Q: What does HSE give for Zn replacing Sn in rutile SnO2 (P42/mnm) (charge 0, spin 1, about C2v symmetry, nucleus: Sn with 6 O at 1.99 to 2.16 Å, 2.16 Å from the atom with the most spin, mean of 2 alike) (remark: a lower, rearranged state exists; the isotropic part lacks core polarization)?
A: The isotropic ¹¹⁹Sn hyperfine coupling a is 62.1 MHz and the axial ¹¹⁹Sn hyperfine coupling b (A∥ = a + 2b) is 3.18 MHz.